We ran r2SCAN+rVV10//rev-vdW-DF2 on the reaction Ru(dmpd)2* + H* → Ru(dmpd)* + Hdmpd* on Ru(10-11) (Hdmpd: 2,4-dimethyl-1,3-pentadiene, dmpd: 2,4-dimethylpentadienyl) (remark: this method puts whole depositions too far uphill) and found that its surface reaction energy ΔE, each adsorbate in its own cell is -4.11 eV.